Calculated properties

CdGa2Se4 [P-42m] / r²SCAN+D3(BJ) / ΔEf -0.71 eV/atom
In4As3Sb [P3m1] / PBEsol / ΔEf -0.14 eV/atom
B20 AlPt / MS-PBEl / ΔEf -1.13 eV/atom [expt.: formation enthalpy -47.95 kcal/mol (298 K)]
NaBC [P-6m2] / HSE06 / ΔEf -0.05 eV/atom
cubic FeGaGe [F-43m] / PBEsol / ΔEf -0.02 eV/atom
tetragonal Ag4Nb [I4/m] / PBEsol / ΔEf 0.27 eV/atom
trigonal ordered TiS0.75Se0.75Te0.5 [P3m1] / rVV10 / ΔEf -1.10 eV/atom
orthorhombic As2SiZn [Pna21] / PET-MAD-S 1.6 (machine-learned potential) / ΔEf -0.27 eV/atom [expt.: As2SiZn (I-42d): formation enthalpy -92.9 kJ/mol]
Hg2BrI [P42cm] / rVV10 / ΔEf -0.16 eV/atom
tetragonal Ag2PRbS4 [I-42m] / LDA (remark: doubtful: it includes the strain energy of another functional's geometry) / ΔEf -0.53 eV/atom
rhombohedral C3TaVW [R3] / PBEsol / ΔEf -0.19 eV/atom
Sc2In2AlN5 [R-3m] / PBEsol / ΔEf -0.98 eV/atom